DFT results

Q: What does HSE06 give for Cu2NiSiO4 (space group P2/m) (+0.8% uniaxial strain along [001])?
A: The length of lattice vector a is 5.110 Å, the lattice parameter b is 2.813 Å, the c-axis lattice parameter is 5.955 Å, the calculated density is 5.713 g/cm^3, the average nearest-neighbour interatomic distance is 1.834 Å and the minimum first-shell distance around Cu is 1.858 Å.

Q: What does r²SCAN give for Be<sub>2</sub>Al<sub>2</sub>Si<sub>2</sub>P<sub>5</sub>N (space group P1, no. 1) (-1.2% axial strain in the [100] direction)?
A: The length of lattice vector a is 6.092 Å, the lattice parameter b is 6.166 Å, the c-axis lattice parameter is 6.778 Å, the calculated density is 2.590 g/cm^3, the average nearest-neighbour interatomic distance is 2.038 Å and the minimum first-shell distance around N is 1.859 Å.

Task: estimate the PBEsol result for CdZn<sub>3</sub>W<sub>4</sub>O<sub>16</sub> (cadmium zinc tungsten oxide) (space group P2, no. 3).
Answer: length of lattice vector a 6.800 Å, lattice parameter b 5.775 Å, c-axis lattice parameter 6.913 Å, calculated density 7.958 g/cm^3, average nearest-neighbour interatomic distance 1.878 Å and angle β between the conventional lattice vectors a and c 92.48 degrees

Q: What does r²SCAN give for In<sub>2</sub>STe<sub>2</sub> (space group Cm, no. 8)?
A: The length of lattice vector a is 7.484 Å, the lattice parameter b is 12.79 Å, the c-axis lattice parameter is 4.393 Å, the calculated density is 5.042 g/cm^3, the average nearest-neighbour interatomic distance is 2.582 Å and the mean Te–neighbor distance (3 nearest neighbors) is 2.842 Å.

Q: What does r²SCAN give for chalcopyrite CuAlSe<sub>2</sub> (space group I-42d, no. 122)?
A: The length of lattice vector a is 5.595 Å, the c-axis lattice parameter is 11.05 Å, the calculated density is 4.773 g/cm^3 and the average nearest-neighbour interatomic distance is 2.408 Å.
When CuAlSe2 (I-42d) is measured, a = 5.617, c = 10.92 Å (chalcopyrite, 298 K) and the density is 4.7 g/cm³ (chalcopyrite).

Q: What does r²SCAN give for Nowotny–Juza LiZnP?
A: The length of lattice vector a is 5.702 Å, the calculated density is 3.700 g/cm^3 and the average nearest-neighbour interatomic distance is 2.469 Å.
In the lab, it shows a = 5.76 Å (filled zincblende).

Task: estimate the r²SCAN result for β-Ge<sub>3</sub>N<sub>4</sub> (under 10 GPa pressure).
Answer: length of lattice vector a 7.914 Å, c-axis lattice parameter 3.039 Å, calculated density 5.519 g/cm^3, average nearest-neighbour interatomic distance 1.808 Å, minimum first-shell distance around N 1.806 Å and largest N–ligand distance in the first coordination shell 1.820 Å
Measurements on Ge3N4 (rhombohedral, R-3) at ambient pressure find a density of 5.25 g/cm³ (pycnometry). Measurements on Ge3N4 (β, P63/m) at ambient pressure find a = 8.032, c = 3.078 Å.

Q: What does r²SCAN give for CdPbF<sub>6</sub> (cadmium lead fluoride) (space group R-3, no. 148) (remark: doubtful)?
A: The length of lattice vector a is 5.311 Å and the c-axis lattice parameter is 15.33 Å.

Q: What does r²SCAN give for InGaB<sub>3</sub>As<sub>5</sub> (space group Cm, no. 8)?
A: The length of lattice vector a is 19.08 Å, the lattice parameter b is 3.638 Å, the c-axis lattice parameter is 5.345 Å, the calculated density is 5.515 g/cm^3, the average nearest-neighbour interatomic distance is 2.188 Å and the angle β between the conventional lattice vectors a and c is 106.2 degrees.

Task: estimate the r2SCAN+rVV10 result for HfZrPtSe<sub>6</sub> (hafnium zirconium platinum selenide) (space group Cm, no. 8).
Answer: length of lattice vector a 14.15 Å, lattice parameter b 3.745 Å, c-axis lattice parameter 8.572 Å, calculated density 7.175 g/cm^3, average nearest-neighbour interatomic distance 2.579 Å and angle β between the conventional lattice vectors a and c 107.0 degrees

Q: What does PBEsol give for Ba2Zn3 (space group C2/m)?
A: The length of lattice vector a is 7.497 Å, the lattice parameter b is 10.37 Å, the c-axis lattice parameter is 4.480 Å, the calculated density is 5.595 g/cm^3, the average nearest-neighbour interatomic distance is 2.888 Å and the mean Zn–neighbor distance (3 nearest neighbors) is 2.569 Å.

Task: estimate the r²SCAN result for Ga2AlPAs2 (space group I-4m2) (at 0.5 GPa).
Answer: length of lattice vector a 3.951 Å, c-axis lattice parameter 16.75 Å, calculated density 4.410 g/cm^3, average nearest-neighbour interatomic distance 2.409 Å, minimum first-shell distance around Al 2.436 Å and largest Al–ligand distance in the first coordination shell 2.436 Å